Simulation summary

HSE run on AgCu4 (space group I4/mmm, No. 139), (110) facet, film thickness 5.6 Å (remark: doubtful) finished: density of states within about 0.2 eV of the Fermi level = 0.257 states/eV per atom
r2SCAN+SOC run on K3ScTa2O9 (space group P-3m1, No. 164), W dopant on a Ta site, 1 in every 6 substituted finished: substitution energy = 0.2 eV
HSE run on Ge2CSn3Si2 (space group Cm) (remark: doubtful) finished: mean electron mass = 0.11 electron masses
PET-MAD-S 1.6 (machine-learned potential) run on V3Cu (space group Cmmm, No. 65), (010) facet, film thickness 7.8 Å finished: surface energy = 2.5 J/m²
rVV10 run on Ta2WSe4Te2 (space group P3m1, No. 156) (remark: doubtful: the cell's symmetry or starting geometry may have kept it from a lower structure) finished: density of states within about 0.4 eV of the Fermi level = 0.610 states/eV per atom
v2-sregTM run on A15 Mo3Ge (space group Pm-3n), Ni substituting for Ge, 12.5% Ni finished: density of states within about 0.4 eV of the Fermi level = 0.513 states/eV per atom
HSE run on Sc5CoAg4 (space group P4/mmm, No. 123), (110) facet, film thickness 6.9 Å (remark: doubtful: it includes the strain energy of another functional's geometry) finished: surface energy = 1.3 J/m²
r2SCAN+SOC run on Ag13In2 (space group P-1), (110) surface, 7.8 Å film finished: surface energy = 1.0 J/m²
GGA-PBEsol run on SrIn2SnO6 (space group R-3), (11-20) surface, 5.5 Å film finished: ionization potential = 6.3 eV
HSE run on BaSr3Sb2O (space group I4mm, No. 107), F dopant on an O site, 1 in every 5 substituted finished: calculated widest gap near the Fermi level = 1.294 eV, calculated gap between filled and empty levels = 0.000 eV
HSE run on BaGaSbF (space group P4/nmm, No. 129), (100) facet, film thickness 7.2 Å (remark: doubtful) finished: work function = 3.0 eV
r2SCAN+SOC run on BaHfSe3 (space group Cmcm) finished: hole mass (harmonic mean over directions) = 0.758 m_e
GGA-PBEsol run on ZrPdSn (space group Pnma, No. 62), (010) facet, film thickness 4.5 Å finished: mean distance to the nearest neighbour = 2.755 Å, distance between the film's outermost nuclei = 2.984 Å, shortest distance between two atoms = 2.741 Å
DFT-LDA run on YAgOSe (space group R-3m, No. 166), (11-20) facet, film thickness 9.9 Å (remark: doubtful: it includes the strain energy of another functional's geometry) finished: surface energy = 0.8 J/m²
r²SCAN run on Mg3Y3CuGe2 (space group P-62m, No. 189), neutral Y vacancy, calculated in a cell of 27 atoms finished: mean outward shift of the defect site's first shell of neighbours = -0.031 Å, largest shift of a host atom = 0.279 Å
HISS run on Zn2WMoN4 (space group P-6m2, No. 187), (11-20) facet, film thickness 7.2 Å (remark: doubtful: the run may have ended in a false, metastable or unconverged electronic or spin state) finished: calculated band gap = 0.0 eV
TASK run on KCl2 (space group C2/m), (010) surface, 10.8 Å film finished: ionization potential = 5.9 eV
r²SCAN run on Li2ZrF6 (space group P-31m, No. 162), (11-20) facet, film thickness 10.0 Å finished: ionization potential = 8.7 eV
r²SCAN run on wurtzite GaP, (11-20) facet, film thickness 7.7 Å finished: surface energy = 0.8 J/m² [experiment: GaP (F-43m): surface energy = 1.5 J/m² (single crystal, (110) face, indentation bend fracture)]
r²SCAN run on ReGaSi (space group P4/nmm, No. 129), (110) facet, film thickness 11.2 Å finished: work function = 4.3 eV
MACE-MPA-0 (machine-learned potential) run on V2Fe3S4 (space group Cm, No. 8) finished: transverse speed of sound in a polycrystal = 2.492 km/s, elastic Debye temperature = 342.4 K
MACE-MPA-0 (machine-learned potential) run on Ti2WRu (space group P4/mmm, No. 123) finished: shear modulus (Hill average) = 75.91 GPa, Young's modulus (Hill average) = 199.6 GPa, elastic constant C11 = 307.6 GPa, elastic constant C12 = 122.4 GPa, elastic constant C13 = 112.1 GPa, elastic constant C33 = 308.2 GPa
GGA-PBEsol run on Sc2Zr2N3 (space group C2/m, No. 12), (001) facet, film thickness 16.3 Å finished: work function = 3.5 eV
GGA-PBEsol run on SmBi2O4Cl (space group P4/mmm), Ge substituting for Bi, 1 in 8 finished: density of states within about 0.4 eV of the Fermi level = 0.693 states/eV per atom, spin polarisation near the Fermi level = 95.65 %, net spin moment of the cell = 19 μB, largest spin moment on one atom = 4.923 μB